Simulation summary

A substitutional nickel impurity in Si (q = -1, S = 1/2, approximate Cs symmetry) was studied in DD-PBE0 on HSE06 geometries (remark: not the lowest state that a search found; the ground state is unsure), where its net unpaired spin on all nickel atoms combined equals 0.38 electrons and its net unpaired spin on all silicon atoms combined equals 0.62 electrons.